At the DFT (r2SCAN) level, orthorhombic Hf$_3$Rh$_2$PdGaAl$_2$(0 1 0) (Amm2) (18.6 Å thick film) shows a computed E$_g$ of 0.00 eV.
According to vdW-DF-C09, the neutral Na self-interstitial in monoclinic NaBiZr$_2$O$_6$ (C2/m) (cell size N$_{atoms}$ = 30) has a cell spin magnetic moment of 1 Bohr magnetons and a maximum site-projected spin moment of 0.550 Bohr magnetons.